Calculated properties

Q: What does a mean-field microkinetic model on r²SCAN+rVV10//rev-vdW-DF2 (worse than guessing on published processes) give for thermal ALD of Mo on Mo(110) from Mo((CH3)3CN)2Cl2, then CH3CH2I, then H2 (doses: 10 Pa for 2 s then 100 Pa for 10 s then 100 Pa for 10 s, with 5 s purges) (remark: this model missed its lab check; the model has no sink for the precursor's carbon, so any that stays limits growth; no growth of Mo, with solid C favoured; that may be false, as this functional puts deposition too far uphill)?
A: The net Mo GPC at 100 °C is 0.00 atoms/nm².